Simulation summary

Compound & Case & Functional & Remark & Cl 2p XPS chemical shift vs. Cl on the O site (q = +1) [eV] \\
\hline
sapphire (alumina) & Ge$_{\mathrm{Al}}$-Cl$_{\mathrm{O}}$ pair, charge -2, atom: Cl with 3 Al at 2.11 to 2.22 Å, 1 Ge at 2.65 Å and 3 O at 2.71 to 2.73 Å, part of the defect & PBEsol ΔSCF on r²SCAN geometries & such values missed their lab check, which had only other elements & -2.12 \\